Computed values

Formula & Case & Method & Remark & Log10 of the forward rate constant in s⁻¹ (200 °C) & Log10 of the forward rate constant in s⁻¹ (300 °C) & Log10 of the forward rate constant in s⁻¹ (400 °C) \\
\hline
reaction Co(Me-amd)2* → Co(CH3NC(CH2)NCH3)(Me-amd)* + H* on Si-terminated CoSi2(111) precovered with 2.0 Me-amd per nm² & 1.49 nm² cell, Me-amd: N,N'-dimethylacetamidinate & harmonic transition-state theory on RPBE//rev-vdW-DF2 & the layer rearranges into a higher form than its reference, and a lower one may exist; may be too fast, as any rise to the separated fragments isn't counted; the reactant is unbound in this method, so this means little & 2.3 & 4.2 & 5.5 \\